Calculated properties

InGaZnO$_4$ (amorphous, low density, 5.24 g/cm³), mean spectrum of 32 random O atoms, non-defective, convolved with a 1 eV broadening function, energies calibrated using the peak observed for ZnO
functional: r²SCAN with half a core hole
remark: such values missed their lab check; a learned potential made the glass
photon energy at which the O K-edge absorption cross section first reaches 0.25 Mb: 531.94 eV
spectral centroid E$_c$ of the oxygen K-edge absorption in the range 528 to 548 eV: 538.85 eV
O K-edge NEXAFS peak energy (sole peak): 536.8 eV